Simulation summary

At the r2SCAN level, Mo on BAs(001) shows a γ_int of 1.50 J/m2.
According to r2SCAN+rVV10, P-1 Te3SeO8(001) on Pbcm CaNb2O4(011) has a work of separation of 2.07 J/m2, a minimum distance across the interface d_min of 1.85 Å and an interface dipole potential of 0.45 eV.